Computed values

formula, space group, system, method, remark, result
ordered In0.5Ga0.5As, "P-4m2, #115", -, r2SCAN meta-GGA, -, average volume per atom 26 Å^3/atom
V2InAlO8, "C2/m, #12", -, revTPSS, doubtful, mh* (harmonic average over directions) 1.970 m_e
La4Si3, "I-43d, #220", -, WC, "doubtful: the average over energy may be far from the value at the Fermi level itself, and can even change the other way", electronic density of states near the Fermi level (within about 0.4 eV) 0.659 states/eV per atom
Al5NiPt2Co2, "Amm2, #38", -, HSE12, -, average volume per atom 13 Å^3/atom
W6Mo, I4/mmm, "(100) surface, 7.9 Å film", TASK, -, work function 3.5 eV
Ga4Al3N5P2, Cm, "Ge substituting for Ga (site 3 of 4), 1 in 8", mBEEF, -, theoretical HOMO-LUMO gap 0.000 eV
MoPAs, "C2/m, #12", "(110) facet, thickness t = 8.9 Å", r2SCAN meta-GGA, -, electronic density of states near the Fermi level (within about 0.2 eV) 0.484 states/eV per atom
LaZnSi, P-6m2, "Au substituting for Zn, 1 in 8", r2SCAN meta-GGA, -, electronic density of states near the Fermi level (within about 0.4 eV) 0.594 states/eV per atom
PdErAsP, "P4/nmm, #129", -, DFT (PBEsol), -, cell parameter a 3.889 Å; lattice constant c 9.464 Å
Ag2SrBaSb2, "P-3m1, #164", "substitutional arsenic on the antimony site (As_Sb), 1/8 substitution", WC, doubtful: it includes the strain energy of another functional's geometry, substitution energy E_sub -0.1 eV
WMo2CrN4, P3m1, "Sn substituting for Cr (site 1 of 2), 25% Sn", r2SCAN meta-GGA, -, electronic density of states near the Fermi level (within about 0.4 eV) 0.374 states/eV per atom; spin polarisation near the Fermi level 12.32 %; total magnetic moment per cell 7.208 μB; maximum site-projected spin moment 2.663 μB
Ti2Te3, C2/m, "(100) surface, 6.0 Å film", HISS, -, electron affinity χ 4.2 eV
Zn2AuPdSr2, "Pmc2_1, #26", -, r2SCAN meta-GGA, -, mean bond length at the Au site for 4-fold coordination 2.772 Å
SnPdSe3, "P2_1/m, #11", "ultrathin sheet, 2 monolayers", r2SCAN+D3(BJ), "doubtful: the k-mesh, or the interpolation on it, may be too coarse", electronic density of states near the Fermi level (within about 0.2 eV) 0.379 states/eV per atom
TiErGe, "P4/nmm, #129", "(001) facet, thickness t = 7.6 Å", r2SCAN+SOC, -, work function 2.8 eV
AgCuAl3, P-3m1, "(10-10) surface, 11.0 Å film", optPBE-vdW, -, work function 4.6 eV
W2B, "I4/mcm, #140", "(101) facet, thickness t = 3.6 Å", AM05, -, electronic density of states near the Fermi level (within about 0.2 eV) 0.709 states/eV per atom
Pt3ZrMg2, "P-3m1, #164", "neutral zirconium-on-platinum antisite defect (Zr_Pt) (next to 4 Mg and 4 Zr), supercell of 36 atoms", HSE06 hybrid DFT, -, electronic density of states near the Fermi level (within about 0.4 eV) 0.481 states/eV per atom
NiSe2, P-3m1, -, r2SCAN+D3(BJ), -, electronic density of states near the Fermi level (within about 0.2 eV) 0.433 states/eV per atom; average electron speed at the Fermi level 4.905 10⁵ m/s
GaCsCl3, "P-1, #2", "(010) facet, thickness t = 19.9 Å", DFT (PBEsol), -, ionization potential (IP) 5.9 eV
Au4BaAs2, "C2/m, #12", "(100) facet, thickness t = 8.0 Å", DFT (PBEsol), -, electronic density of states near the Fermi level (within about 0.2 eV) 0.237 states/eV per atom
YSc3Sb4, Cmmm, "Zr substituting for Sc (site 1 of 2), 1 in 12", r2SCAN meta-GGA, -, cell parameter a 8.439 Å; lattice constant b 11.94 Å; lattice constant c 4.214 Å; average distance from the dopant site to its 6 nearest neighbors 2.923 Å; ΔV/V (per-atom volumes) -0.241 %
Mg4Ca3, "P6_3/m, #176", "(0001) facet, thickness t = 8.2 Å", TM, -, work function 3.3 eV
UNi2P2, I4/mmm, "(100) surface, 7.4 Å film", r2SCAN meta-GGA, doubtful: the cell isn't fully relaxed, magnetic moment per atom 0.5 μB/atom